Computed values

Q: What does rev-vdW-DF2//r2SCAN+rVV10 give for SiMe2(NMe2)2 adsorbed on bare amorphous InGaZnO4 (coverage 0.86 × 10¹⁴ cm⁻², molecular state) (remark: not checked against measurements; one small patch, and a learned potential made the glass)?
A: The E<sub>slab</sub>+ads − E<sub>slab</sub> − E<sub>ads</sub>,free is -1.73 eV.

Q: What does r2SCAN+rVV10 give for AlMe2Cl adsorbed on Ge(110), with one H on each top Ge atom (coverage 0.74 per nm², intact) (remark: not checked against measurements; counts from the monomer, though the vapour can be largely dimers)?
A: The E<sub>slab</sub>+ads − E<sub>slab</sub> − E<sub>ads</sub>,free is -0.55 eV.

Task: estimate the HSE06-D3//r2SCAN+rVV10 result for aniline adsorbed on bare wurtzite ZnO(10-10) (coverage 0.75 × 10¹⁴ cm⁻², molecular state).
Answer: E<sub>slab</sub>+ads − E<sub>slab</sub> − E<sub>ads</sub>,free -1.87 eV

Q: What does optB88-vdW//rev-vdW-DF2 give for N2H4 adsorbed on Ir(111) precovered with 3.1 acac per nm² (1.61 nm² cell, acac: acetylacetonate) (remark: the same calculation in rev-vdW-DF2 missed its lab check on clean surfaces; the layer rearranges into a higher form than its reference, and a lower one may exist; the layer has a lower arrangement that the search missed; the search may have missed a lower arrangement of the layer)?
A: The chemisorption or physisorption energy (negative if bound) is -1.46 eV.

Task: estimate the rev-vdW-DF2 result for SiMeCl3 adsorbed on bare Rh(111) (coverage 1.01 × 10¹⁴ cm⁻², molecular state) (remark: the same calculation in r2SCAN+rVV10 missed its lab check; at best metastable, as a reacted form is lower in r2SCAN+rVV10).
Answer: E<sub>slab</sub>+ads − E<sub>slab</sub> − E<sub>ads</sub>,free -0.62 eV

Q: What does RPBE-D3//r2SCAN+rVV10 give for H<sub>2</sub>S-adsorbed fluorinated α-Al<sub>2</sub>O<sub>3</sub>(1-102) slab with 8.2 terminal and 8.2 bridging F per nm² (coverage 0.82 × 10¹⁴ cm⁻², molecular state) (remark: not checked against measurements; the surface is metastable, as it has a lower form; a bond of the surface opens)?
A: The E<sub>slab</sub>+ads − E<sub>slab</sub> − E<sub>ads</sub>,free is -0.36 eV.

Q: What does r2SCAN+rVV10//rev-vdW-DF2 give for SiCl<sub>2</sub>_ad on the Si termination of tetragonal MoSi<sub>2</sub>(112) already bearing N adatoms at an areal density of 7.3 nm⁻² (1.24 nm² surface supercell) (remark: the same calculation in rev-vdW-DF2 missed its lab check on clean surfaces; the surface itself rearranges; the layer has a lower arrangement that the search missed; may include a further rebuilding of the surface)?
A: The chemisorption or physisorption energy (negative if bound) is -2.09 eV and the ΔE<sub>ads</sub> relative to the clean surface (positive = weaker adsorption) is 0.42 eV.

Task: estimate the rev-vdW-DF2 result for SiBr4 adsorbed on Si-terminated NbSi2(10-12) (remark: this method missed its lab check).
Answer: chemisorption or physisorption energy (negative if bound) -0.51 eV and E<sub>form</sub> (ref. HBr(g), SiH<sub>4</sub>(g), H<sub>2</sub>(g)) -3.50 eV

Q: What does RPBE//rev-vdW-DF2 give for CH<sub>3</sub>(ads) on θ-CuAl<sub>2</sub>(001) (Al-term., 21.9 Cu/nm² preadsorbed) (1.46 nm² surface supercell) (remark: the same calculation in rev-vdW-DF2 missed its lab check on clean surfaces; the surface itself rearranges; the layer rearranges into a lower form than its reference; the layer has a lower arrangement that the search missed; the layer is metastable)?
A: The chemisorption or physisorption energy (negative if bound) is -0.62 eV and the ΔE<sub>ads</sub> relative to the clean surface (positive = weaker adsorption) is 1.33 eV.

Task: estimate the vdW-DF2 result for clean RuAl(110) with adsorbed CF<sub>2</sub> (coverage 1.00 × 10¹⁴ cm⁻², molecular state) (remark: the same calculation in r2SCAN+rVV10 missed its lab check; at best metastable, as a reacted form is lower in r2SCAN+rVV10).
Answer: E<sub>slab</sub>+ads − E<sub>slab</sub> − E<sub>ads</sub>,free -2.28 eV

Task: estimate the ωB97M-V//r2SCAN+rVV10 result for BCl<sub>3</sub> on amorphous HfO<sub>2</sub> with 6.7 OH/nm² (coverage 0.84 × 10¹⁴ cm⁻², molecular state) (remark: not checked against measurements; one small patch, and a learned potential made the glass; a bond of the surface opens).
Answer: E<sub>slab</sub>+ads − E<sub>slab</sub> − E<sub>ads</sub>,free -2.25 eV

Q: What does rev-vdW-DF2 give for chd adsorbed on Al-terminated Al3Ti(110) (chd: 1,3-cyclohexadiene) (remark: this method missed its lab check)?
A: The chemisorption or physisorption energy (negative if bound) is -0.79 eV and the E<sub>form</sub> using CH<sub>4</sub> gas and H<sub>2</sub> gas as references is 5.76 eV.

Q: What does rev-vdW-DF2//r2SCAN+rVV10 give for atomic H adsorbed on fluorinated monoclinic ZrO2(-111), with 18.0 F per nm² (at an adsorbate coverage of 0.75 per square nanometre) (remark: not checked against measurements; the surface is metastable, as it has a lower form; a bond of the surface opens)?
A: The E<sub>slab</sub>+ads − E<sub>slab</sub> − E<sub>ads</sub>,free is -1.23 eV and the adsorption energy using one-half the total energy of free H<sub>2</sub> as the zero is 1.20 eV.

Q: What does r2SCAN+rVV10 give for AlMe3 adsorbed on TiN(111), with a full layer of F in the places of the next N (coverage 1.08 × 10¹⁴ cm⁻², molecular state) (remark: not checked against measurements; an idealized termination; counts from the monomer, though the vapour can be largely dimers)?
A: The E<sub>slab</sub>+ads − E<sub>slab</sub> − E<sub>ads</sub>,free is -0.54 eV.

Task: estimate the r2SCAN+rVV10//rev-vdW-DF2 result for MoO<sub>2</sub>Br<sub>2</sub> on the (110) surface of molybdenum precovered with 7.1 CH<sub>3</sub> species per nm² (1.12 nm² surface supercell) (remark: the same calculation in rev-vdW-DF2 missed its lab check on clean surfaces).
Answer: chemisorption or physisorption energy (negative if bound) -3.74 eV

Task: estimate the rev-vdW-DF2//r2SCAN+rVV10 result for SiMe3(NMe2) adsorbed on Si(100)-(2×1), with one OH and one H on each dimer, and every OH on the same side of the row (coverage 0.85 × 10¹⁴ cm⁻², molecular state) (remark: not checked against measurements).
Answer: E<sub>slab</sub>+ads − E<sub>slab</sub> − E<sub>ads</sub>,free -0.82 eV

Q: What does RPA@PBEsol//r2SCAN+rVV10 give for SiMe3(OMe) adsorbed on bare Ru(0001) (coverage 0.99 × 10¹⁴ cm⁻², molecular state) (remark: not checked against measurements)?
A: The E<sub>slab</sub>+ads − E<sub>slab</sub> − E<sub>ads</sub>,free is -0.55 eV.

Q: What does r2SCAN+rVV10//rev-vdW-DF2 give for c-[C(CH<sub>2</sub>CH<sub>3</sub>)(SiI<sub>3</sub>)CHCHCHCH] adsorbed on NiSi<sub>2</sub>(111) with Si termination (remark: the same calculation in rev-vdW-DF2 missed its lab check)?
A: The chemisorption or physisorption energy (negative if bound) is -1.21 eV and the formation energy (gas-phase reference states: CH<sub>4</sub>, SiH<sub>4</sub>, HI, H<sub>2</sub>) is 4.66 eV.

Task: estimate the rev-vdW-DF2 result for HF adsorbed on Cu(111) (remark: this method missed its lab check).
Answer: chemisorption or physisorption energy (negative if bound) -0.15 eV

Q: What does HSE06-D3//r2SCAN+rVV10 give for HF adsorbed on GaN(10-10), with one NH2 on each top Ga and one H on each top N (coverage 1.01 per nm², intact) (remark: not checked against measurements; at best metastable, as a reacted form is lower in r2SCAN+rVV10)?
A: The E<sub>slab</sub>+ads − E<sub>slab</sub> − E<sub>ads</sub>,free is -0.57 eV.

Q: What does ωB97M-V//r2SCAN+rVV10 give for B(OMe)3 adsorbed on α-cristobalite SiO2(101) with 4.9 single silanols per nm² (coverage 0.61 per nm², intact) (remark: the same calculation in r2SCAN+rVV10 missed its lab check)?
A: The E<sub>slab</sub>+ads − E<sub>slab</sub> − E<sub>ads</sub>,free is -0.95 eV.

Q: What does optB88-vdW//rev-vdW-DF2 give for the SiH<sub>3</sub>Cl adsorbate on the silicon-terminated (111) face of C54-structured TiSi<sub>2</sub> already covered by 8.8 additional silicon atoms per square nanometer (1.36 nm² surface supercell) (remark: the same calculation in rev-vdW-DF2 missed its lab check on clean surfaces)?
A: The chemisorption or physisorption energy (negative if bound) is -0.39 eV.

Q: What does RPBE//rev-vdW-DF2 give for Al(dmap)(CH3)2 adsorbed on Ni(111) (dmap: 1-dimethylamino-2-propoxide) (remark: the same calculation in rev-vdW-DF2 missed its lab check)?
A: The chemisorption or physisorption energy (negative if bound) is 0.41 eV and the formation energy referenced to solid Al and gas-phase CH<sub>4</sub>, H<sub>2</sub>O, NH<sub>3</sub> and H<sub>2</sub> is 6.22 eV.

Task: estimate the optB88-vdW//rev-vdW-DF2 result for HF/NiAl(110) with mixed Al/Ni termination (remark: the same calculation in rev-vdW-DF2 missed its lab check).
Answer: chemisorption or physisorption energy (negative if bound) -0.24 eV

Task: estimate the r2SCAN+rVV10 result for HCOOH on the hydroxylated (111) surface of cubic bixbyite Y<sub>2</sub>O<sub>3</sub>, 3.1 bridging OH nm⁻² (coverage 0.52 × 10¹⁴ cm⁻², molecular state) (remark: not checked against measurements; at best metastable, as a reacted form is lower in r2SCAN+rVV10).
Answer: E<sub>slab</sub>+ads − E<sub>slab</sub> − E<sub>ads</sub>,free -1.54 eV

Task: estimate the r2SCAN+rVV10 result for AlCl₃ on hydroxylated β-Ga₂O₃(010) (5.8 terminal and 5.8 bridging OH per nm²) (coverage 0.73 per nm², intact) (remark: not checked against measurements; counts from the monomer, though the vapour can be largely dimers; at best metastable, as a reacted form is lower in r2SCAN+rVV10).
Answer: E<sub>slab</sub>+ads − E<sub>slab</sub> − E<sub>ads</sub>,free -2.66 eV

Task: estimate the CCSD(T)-corrected RPA+rSE//r2SCAN+rVV10 result for AlMe2Cl adsorbed on 4H-SiC(0001), with one OH on each top Si atom (coverage 1.02 × 10¹⁴ cm⁻², molecular state) (remark: not checked against measurements; an idealized termination; counts from the monomer, though the vapour can be largely dimers).
Answer: E<sub>slab</sub>+ads − E<sub>slab</sub> − E<sub>ads</sub>,free -0.90 eV

Q: What does RPBE-D3//r2SCAN+rVV10 give for EtOH adsorbed on Si0.5Ge0.5(100), with OH on each dimer's Si and H on its Ge, on alternate sides of the row (coverage 0.82 × 10¹⁴ cm⁻², molecular state) (remark: not checked against measurements; one random arrangement of the alloy)?
A: The E<sub>slab</sub>+ads − E<sub>slab</sub> − E<sub>ads</sub>,free is -0.65 eV.

Q: What does r2SCAN+rVV10 give for benzaldehyde adsorbed on amorphous Si3N4 with 4.3 NH2 and 4.3 NH per nm² (coverage 0.86 × 10¹⁴ cm⁻², molecular state) (remark: not checked against measurements; one small patch, and a learned potential made the glass; the surface is metastable, as it has a lower form; at best metastable, as a reacted form is lower in r2SCAN+rVV10)?
A: The E<sub>slab</sub>+ads − E<sub>slab</sub> − E<sub>ads</sub>,free is -0.82 eV.

Q: What does r2SCAN+rVV10 give for CH<sub>4</sub> adsorbed on a bare anatase TiO<sub>2</sub>(101) slab (coverage 0.86 × 10¹⁴ cm⁻², molecular state)?
A: The E<sub>slab</sub>+ads − E<sub>slab</sub> − E<sub>ads</sub>,free is -0.25 eV.

Task: estimate the rev-vdW-DF2 result for C<sub>2</sub>H<sub>2</sub> adsorbed on Ru/Si-terminated CsCl-type RuSi(110) (remark: this method missed its lab check).
Answer: chemisorption or physisorption energy (negative if bound) -1.87 eV and E<sub>form</sub> using CH<sub>4</sub> gas and H<sub>2</sub> gas as references 2.63 eV

Q: What does rev-vdW-DF2//r2SCAN+rVV10 give for H2O adsorbed on hydroxylated bixbyite In2O3(111), with 3.4 bridging OH per nm² (coverage 0.56 per nm², intact) (remark: not checked against measurements)?
A: The E<sub>slab</sub>+ads − E<sub>slab</sub> − E<sub>ads</sub>,free is -0.98 eV.